Computed values

With PBEsol ΔSCF on r²SCAN+rVV10 geometries, we obtain for an F atom (in C2F3O2; bonded to C; one of 3 alike) of reacted CF3COOH (split into C2F3O2 (on Cu) and H (on O)) on pristine Cu$_2$O (111) facet (θ = 0.81 nm⁻²) (remark: its lab check passed, but had no case like this; another termination may be more stable; the surface is metastable, as it has a lower form; includes a rearrangement of the slab; other products may be lower; less sure, as electrons probably drifted into a level that the hole pulls down) a core-level F 1s binding energy (from the vacuum level of the adsorbate-free surface, calibrated to one measured line) of 692.81 eV.
Calculations on an F atom (bonded to Mo, and to Hf of the surface; accepting an H bond from O; F-Mo 2.01 Å, F-surface Hf 2.40 Å) of intact adsorbed MoF6 on hydroxylated monoclinic HfO2(-111), with 2.3 terminal OH, 2.3 bridging OH and 2.3 H2O per nm² (coverage 0.76 per nm²) with PBEsol ΔSCF on r²SCAN+rVV10 geometries (remark: its lab check passed, but had no case like this; a bond of the surface opens) yield a core-level F 1s binding energy (from the vacuum level of the adsorbate-free surface, calibrated to one measured line) of 690.02 eV.